Simulation summary

[vdW-DF3-opt2] Ag2Ga2SSeTe2 (C2): formation energy = -0.33 eV per atom
[r2SCAN] BaMg intermetallic (Fd-3m): volume = 36.5 Å³ per atom
[SG4] SeSn4Te4Zn (I4mm): density of states within about 0.2 eV of the Fermi level = 0.174 states/eV per atom
[PBEsol] AlAs4B2Ga (Pm): bulk modulus = 91 GPa
[HSE03] Ti4V intermetallic (I4/m): density of states within about 0.2 eV of the Fermi level = 1.304 states/eV per atom
[SevenNet-l3i5+D3(BJ) (machine-learned potential)] Al4NP3 (P-4m2): volume = 16.8 Å³ per atom
[MACE-MPA-0 (machine-learned potential)] fluorite-type iron disilicide, +1% biaxial strain in the (111) plane, other dimensions held: energy relative to the unstrained cell = 2.593 meV/atom, mean in-plane stress, positive in tension = 3.110 GPa
[BEEF-vdW] Li2AgCu2 intermetallic (I4/mmm) (remark: doubtful: the cell and its end members may not have kept one structure): energy of mixing from Ag3Cu2 and Li3Cu2 in the I4/mmm structure = -107.2 meV/atom
[HSE06] At3NaSr (P6_3/mmc), at 3 GPa: computed smallest direct gap = 2.299 eV
[r2SCAN+rVV10] Ni2CuIn intermetallic (P4/mmm), on the lattice of Pd2CuIn: density of states within about 0.2 eV of the Fermi level = 0.423 states/eV per atom, mean Fermi velocity = 3.727 10⁵ m/s, largest spin moment on one atom = 0.000 μB
[PBEsol] LaAuGa6 intermetallic (P4/mmm), -1% biaxial strain in the (100) plane: density of states within about 0.2 eV of the Fermi level = 0.263 states/eV per atom, energy relative to the unstrained cell = 1.508 meV/atom, mean in-plane stress, positive in tension = -1.333 GPa
[PBEsol] CuAg (P-6m2): resistivity times mean free path, ρλ (mean over directions) = 7.804 10⁻¹⁶ Ω m², resistivity times mean free path, ρλ (in the basal plane) = 7.598 10⁻¹⁶ Ω m², resistivity times mean free path, ρλ (along c) = 8.251 10⁻¹⁶ Ω m², Poisson's ratio (Hill average) = 0.360, longitudinal speed of sound in a polycrystal = 4.383 km/s, transverse speed of sound in a polycrystal = 2.052 km/s
[HSE06+D3(BJ)] vanadium sulfide (V3S2) (I4/mmm), at 3 GPa: lowest optical phonon at the zone centre (negative if imaginary) = 129.2 cm⁻¹
[PBEsol] Ag2AlBTe2Se2 (C2): shear modulus (Hill average) = 9.28 GPa, Young's modulus (Hill average) = 26.50 GPa, highest zone-centre vibration of the computed cell = 524.6 cm⁻¹, energy of mixing from Ag2AlBSe4 and Ag2AlBTe4 in the I-4 structure = 13.18 meV/atom, Poisson's ratio (Hill average) = 0.428, longitudinal speed of sound in a polycrystal = 3.564 km/s
[PBEsol] Hf3TaRh2 (P4/mmm): resistivity times mean free path, ρλ (along c) = 42.31 10⁻¹⁶ Ω m²
[r2SCAN+SOC] TiHfCAs (P63mc): formation energy = -1.07 eV per atom